First-principles data

formula	system	theory	remark	Fermi-referenced Rh 3d5/2 XPS binding energy calibrated to a single measured peak [eV]	Rh 3d5/2 binding energy shift relative to the substrate peak [eV]
clean Rh(111) surface	surface Rh atom (bonded to H and 9 Rh; level with the adsorbate-free surface's top heavy atom; one of 6 alike) beside reacted SiH3Cl (split into ClSi (on Rh) and 3 × H (on Rh)), surface coverage 1.01 nm⁻²	RPBE ΔSCF on r²SCAN+rVV10 geometries	its lab check passed, but had no case like this; other products may be lower	306.83	-0.39